Task: estimate the DFT (r2SCAN) result for monoclinic Sn2Si2CGe3 (space group Cm, no. 8).
Answer: ΔH_f 0.3 eV/atom